Computed values

Task: estimate the SevenNet-0 (machine-learned potential) result for Ge2Mo3SiTi3 (P-62m).
Answer: formation enthalpy -0.64 eV atom⁻¹

Q: What does DFT-PBEsol give for ScFe2In (Fm-3m)?
A: The formation enthalpy is 0.02 eV atom⁻¹.

Task: estimate the GAM result for GeNi2Zr (P63/mmc).
Answer: formation enthalpy -0.55 eV atom⁻¹

Q: What does r2SCAN+rVV10 give for PbYZr (P4/nmm) (remark: doubtful: it includes the strain energy of another functional's geometry)?
A: The formation enthalpy is -0.56 eV atom⁻¹.

Task: estimate the DFT (LDA) result for AgAl2CuSe2Te2 (P1) (remark: doubtful: it includes the strain energy of another functional's geometry).
Answer: formation enthalpy -0.42 eV atom⁻¹

Q: What does DFT-HSE06 give for CHfN2V3 (Imm2) (remark: doubtful: it includes the strain energy of another functional's geometry)?
A: The formation enthalpy is -0.90 eV atom⁻¹.

Q: What does DFT-PBEsol give for Ba2CsF5 (I4/mmm)?
A: The formation enthalpy is -3.45 eV atom⁻¹.

Q: What does DFT-r2SCAN give for Ba3GeS2O3 (R3m)?
A: The formation enthalpy is -2.29 eV atom⁻¹.

Task: estimate the DFT-r2SCAN result for Y2Si2O7 (Fd-3m).
Answer: formation enthalpy -3.36 eV atom⁻¹

Task: estimate the vdW-DF2 result for Al4Au4LaSc2Y (C2/m).
Answer: formation enthalpy -0.76 eV atom⁻¹

Task: estimate the DFT-r2SCAN result for AsGa4Sb3 (Pmm2).
Answer: formation enthalpy -0.27 eV atom⁻¹

Q: What does MS-B86bl give for Ba3O8Ta2 (R-3m)?
A: The formation enthalpy is -2.90 eV atom⁻¹.

Q: What does MS-B86bl give for HfZr3Ag2 (P4mm)?
A: The formation enthalpy is -0.15 eV atom⁻¹.

Task: estimate the DFT-HSE06 result for HgPb7Te8 (Pmmm).
Answer: formation enthalpy -0.40 eV atom⁻¹

Task: estimate the DFT-HSE06 result for As2Ga3P (P3m1) (remark: doubtful: it includes the strain energy of another functional's geometry).
Answer: formation enthalpy -0.47 eV atom⁻¹

Task: estimate the r2SCAN+SOC result for AgCdY2 (P4/mmm).
Answer: formation enthalpy -0.38 eV atom⁻¹

Q: What does DFT-PBEsol give for AsP3Se2Te2Zr4 (P1)?
A: The formation enthalpy is -1.07 eV atom⁻¹.

Task: estimate the MACE-MPA-0 (machine-learned potential) result for AlHf2O (P63/mmc).
Answer: formation enthalpy -1.34 eV atom⁻¹

Task: estimate the r2SCAN+D3(BJ)-ATM result for Al2RuTi (Fm-3m).
Answer: formation enthalpy -0.51 eV atom⁻¹

Task: estimate the DFT-PBEsol result for AlNbZr (P63/mmc).
Answer: formation enthalpy -0.31 eV atom⁻¹

Task: estimate the r2SCAN-L result for C2Hf4PSb (P-6m2).
Answer: formation enthalpy -1.01 eV atom⁻¹

Q: What does DFT-HSE06 give for Ba2F2Fe2OS2 (I4/mmm)?
A: The formation enthalpy is -2.42 eV atom⁻¹.

Q: What does DFT-r2SCAN give for AlCHfZr (P-3m1)?
A: The formation enthalpy is -0.79 eV atom⁻¹.

Task: estimate the DFT-r2SCAN result for Ge4NbTi (F222).
Answer: formation enthalpy -0.36 eV atom⁻¹